Ba2BiRhO6 (space group Fm-3m) | r²SCAN | ρ_calc 7.52 g/cc | cohesive energy of the solid 4.75 eV/atom | density of states at the Fermi level 0.551 per eV per atom
BiGeI (space group R-3m) | rev-vdW-DF2 | ρ_calc 5.83 g/cc | E_hull (compound itself excluded from the hull) 160 meV per atom | density of states at the Fermi level 0.07 per eV per atom
TlPbSeCl (space group P4/mmm) | r²SCAN+rVV10 | ρ_calc 7.23 g/cc | E_hull (compound itself excluded from the hull) 119 meV per atom | cohesive energy of the solid 3.19 eV/atom
LiNiP (space group P4/nmm) | r²SCAN | ρ_calc 4.04 g/cc | E_hull (compound itself excluded from the hull) 70 meV per atom | cohesive energy of the solid 3.86 eV/atom | density of states at the Fermi level 0.65 per eV per atom
LaYAu2 (space group Amm2) | r²SCAN | ρ_calc 10.03 g/cc | E_hull (compound itself excluded from the hull) 20 meV per atom | cohesive energy of the solid 4.63 eV/atom | density of states at the Fermi level 0.63 per eV per atom
BaIn (space group Pm-3m) | GGA-PBE | ρ_calc 5.35 g/cc | E_hull (compound itself excluded from the hull) 35 meV per atom | cohesive energy of the solid 2.51 eV/atom | density of states at the Fermi level 0.83 per eV per atom
Na2GaAlSi2O8 (space group P-4) | r²SCAN | ρ_calc 2.91 g/cc | E_hull (compound itself excluded from the hull) 29 meV per atom | cohesive energy of the solid 5.62 eV/atom
RbNaP2O6 (space group P1) | r²SCAN+rVV10 | ρ_calc 3.02 g/cc | cohesive energy of the solid 5.06 eV/atom